Computed values

Formula & Symmetry & Case & Functional & Density of states within about 0.2 eV of the Fermi level [states/eV per atom] & Energy relative to the unstrained cell [meV/atom] & Mean in-plane stress, positive in tension [GPa] \\
\hline
orthorhombic nickel germanide & Pnma & (001) plane strained biaxially by -3.6% & PBEsol & 0.360 & 24.70 & -8.764 \\